Computed values

beta-Si₃N₄ [P6₃/m, #176], (Vac_Si + Vac_N) complex, charge +1, spin 1, on the N site with 3 Si at a mean 1.73 Å, about C1 symmetry, nucleus: N with 2 Si at 1.64 Å, 3.09 Å from the atom with the most spin | r2SCAN on HSE06 geometries (remark: in a test radical the isotropic part was over 25% off the all-electron value) | ¹⁴N isotropic hyperfine coupling constant 16.2 MHz | ¹⁴N dipolar HFCC A_dip (A∥ = A_iso + 2A_dip) 3.17 MHz
wurtzite GaN [P6₃mc, #186], point defect Co_Ga, charge 0, spin 2, about Cs symmetry, nucleus: N with 1 Co at 1.94 Å and 3 Ga at 1.94 to 1.96 Å, 1.94 Å from the atom with the most spin | HSE06 | ¹⁴N isotropic hyperfine coupling constant 6.85 MHz | ¹⁴N dipolar HFCC A_dip (A∥ = A_iso + 2A_dip) 1.60 MHz | ¹⁴N nuclear quadrupole coupling constant -0.42 MHz | asymmetry parameter of the electric-field-gradient (EFG) tensor 0.84 | ∫(ρ↑ − ρ↓) dV over the atom's Voronoi cell 0.196 electrons | s-projected spin magnetization within the atom's PAW sphere 0.011 electrons